DFT results

* monoclinic Fe₃MnNi₄ in P2/m, under biaxial strain of -0.75% in the (001) plane: DFT-PBEsol maximum first-shell Mn–neighbour separation r_max 2.486 Å, strain along the (001) plane normal 0.293 %
* orthorhombic IrMnNbNi in Pmm2, -0.5% strain applied along the [100] axis: DFT-PBEsol maximum first-shell Mn–neighbour separation r_max 2.742 Å, mean transverse strain ε_trans 0.112 %
* orthorhombic LaMnSi₂ in Cmcm, under biaxial strain of -1% in the (010) plane: DFT-PBEsol maximum first-shell Mn–neighbour separation r_max 2.371 Å, strain along the (010) plane normal 0.817 %
* orthorhombic MnMo in Cmmm, -0.5% strain applied along the [100] axis: DFT-PBEsol maximum first-shell Mn–neighbour separation r_max 3.055 Å, mean transverse strain ε_trans 0.184 %
* orthorhombic Fe₃Mn₂Ni₇ in Fmmm, under biaxial strain of -1% in the (001) plane: DFT-PBEsol maximum first-shell Mn–neighbour separation r_max 2.569 Å, strain along the (001) plane normal 0.750 %
* orthorhombic ordered MnSe₀.₇₅Te₀.₂₅ in Pmm2, -3.6% strain applied along the [100] axis: DFT-PBE maximum first-shell Mn–neighbour separation r_max 3.266 Å, mean transverse strain ε_trans 1.052 %
* MnFeNi in Imm2, +2.4% biaxial strain in the (001) plane: DFT-PBEsol (remark: doubtful) maximum first-shell Mn–neighbour separation r_max 2.476 Å, strain along the (001) plane normal -1.477 %
* monoclinic As₂CoMnSb₂ in Pm, at 12 gigapascals: DFT-PBE maximum first-shell Mn–neighbour separation r_max 2.535 Å, (V − V0)/V0 -11.71 %
* orthorhombic CoFeMnPt in Pmmm, under biaxial strain of -0.5% in the (100) plane: DFT-PBEsol maximum first-shell Mn–neighbour separation r_max 2.573 Å
* monoclinic Al₆Cu₃Mn₂Re in C2/m, +4.5% strain applied along the [001] axis: DFT-PBE maximum first-shell Mn–neighbour separation r_max 3.442 Å, mean transverse strain ε_trans -1.325 %
* orthorhombic MnCoSi in Pnma: DFT-PBE maximum first-shell Mn–neighbour separation r_max 2.755 Å
* orthorhombic Ca₃Mn₂O₇ in Cmc2₁, -1.5% strain applied along the [001] axis: DFT-r2SCAN maximum first-shell Mn–neighbour separation r_max 1.929 Å, mean transverse strain ε_trans 0.418 %